Calculations on the hydrogen-iron pair (H(i)–Fe(i)) in diamond cubic Si (space group Fd-3m) (charge 0, spin 3/2, about Cs symmetry, nucleus: Si with 4 Si at 2.34 to 2.35 Å, 4.83 Å from the atom with the most spin) with r²SCAN on HSE06 geometries yield a net unpaired spin inside the atomic Voronoi polyhedron of 0.038 electrons. Calculations on the vacancy-nitrogen pair (VSi–NC) in 4H-CSi (space group P6_3mc) (4H polytype, charge -1, spin 1, on the hexagonal site of C and the quasi-cubic site of Si, about Cs symmetry, nucleus: Si with 4 C at 1.82 to 1.90 Å, 1.82 Å from the atom with the most spin, mean of 2 alike, the higher in isotropic coupling's size of 2 such) with PBEsol on HSE06 geometries yield a net unpaired spin inside the atomic Voronoi polyhedron of 0.011 electrons. With r²SCAN on HSE06 geometries, we obtain for interstitial O next to interstitial O in β-Si3N4 (space group P63/m) (charge -1, spin 1/2, about C1 symmetry, nucleus: Si with 4 N at 1.72 to 1.75 Å, 2.65 Å from the atom with the most spin) a net unpaired spin inside the atomic Voronoi polyhedron of 0.018 electrons. Calculations on Zr on Hf's site in monoclinic HfO2 (space group P21/c) (charge -1, spin 1/2, about C1 symmetry, nucleus: Hf with 7 O at 2.03 to 2.24 Å, 3.34 Å from the atom with the most spin) with DD-PBE0 on HSE06 geometries yield a net unpaired spin inside the atomic Voronoi polyhedron of 0.050 electrons. With DD-PBE0 on HSE06 geometries, we obtain for the phosphorus-carbon pair (PSi–CO) in quartz (O2Si) (space group P3_221) (charge 0, spin 1/2, about C1 symmetry, nucleus: Si with 3 O at 1.62 to 1.63 Å and 1 C at 1.77 Å, 1.77 Å from the atom with the most spin) a net unpaired spin inside the atomic Voronoi polyhedron of 0.021 electrons.